Simulation summary

A substitutional Cu impurity (CuNb) in Nb (columbium) (Im-3m) was studied in RPBE on r2SCAN geometries (remark: not checked against measurements), where its dissolution energy of Cu, referenced to bulk Cu equals 0.37 eV.